Computed values

Within r2SCAN (VASP, unrelaxed, k points: 4), Al for Ge in the film (site 1, with 5 Ti and 1 Ge as neighbours) at a contact of amorphous Ti0.50(Si,Ge)0.50 on Si0.5Ge0.5, sample 13 is found to have a dopant segregation energy referenced to the bulk of -0.58 eV and a ΔSBH for electrons of 0.008 eV.
H$_3$Si–Cl bond insertion by AlI was studied in CCSD(T) at the basis limit, where its insertion barrier relative to separated reactants equals 68.25 kJ mol⁻¹ and its reaction energy ΔE equals -138.01 kJ mol⁻¹.
Se_Ge at the a-Ti$_{0.62}$(Si,Ge)0.38/Si$_{0.5}$Ge$_{0.5}$ interface (layer 3, site 3, neighbors: 1 Ti + 1 Ge + 2 Si, sample 3) was studied in r2SCAN meta-GGA, where its extra volume due to the impurity atom equals 0.783 Å^3, its energy change remaining after removal of the dopant equals 0.00025 eV and its magnitude of the residual volume change after removing the dopant equals 0.21 Å^3.
Within r2SCAN (VASP, on a learned potential's structure, cutoff ev: 450, mesh ang: 32, semicore: True), the W Σ9(114) grain boundary with a vacancy at the loose site is found to have a segregation energy per point defect of -3.26 eV.
O/Rh(1 ML)/Ir(111) (ε = +3%) was studied in the mean of r2SCAN and BEEF-vdW, where its ΔE$_{ads}$(O, θ = 1/4 ML) equals -2.11 eV, its work function change at 1/4 ML equals 0.33 eV and its ΔE$_{swap}$ of the top two layers with O adsorbed equals 0.19 eV/atom.
O$_2$ on the osmium (0001) surface at an oxygen coverage of 3/8 monolayer (oxygen placed away from the pair) was studied in r2SCAN (our DFT code), where its barrier to O$_2$ dissociation equals 0.00 eV, its dissociative adsorption energy of O$_2$ equals -4.05 eV and its work function prior to adsorption of O$_2$ equals 5.47 eV.
As migration along Si³⁺–O–Si⁴⁺ in a-SiO$_2$ with an O vacancy under -0.1% strain (across bridge 1, Si–O–Si angle 115°) was studied in HSE06 (VASP, on relaxed structures, hybrid on mesh: True), where its formation energy (reference: atom in c-Si) equals 2.49 eV.
Within HSE06+SOC, interstitial P in the amorphous film of an a-Hf$_{0.50}$Si$_{0.50}$/Si contact (site 2, 3 Hf and 5 Si neighbors, sample 3) (remark: the film changed) is found to have a dopant segregation energy referenced to the bulk of -0.02 eV and a ΔSBH for electrons of -0.087 eV.